Computed values

The reaction [C5H9O2]* + MoCl5 → Cl* + [C5H9O2]MoCl4 at a full inhibitor layer of pivalic acid (bound by tBuCOOH + OH* → C5H9O2* + H2O; 2.8 per nm²) on amorphous SiO2 with 4.1 OH per nm² (1.45 nm² cell) was studied in optB88-vdW//r2SCAN+rVV10 (remark: not checked against measurements; an unconfirmed saddle; one patch of a glass that a learned potential made; the slab has a lower form), where its transition-state energy (relative to the separated reactants) equals -0.12 eV and its activation barrier (from the adsorbed state) equals 1.00 eV.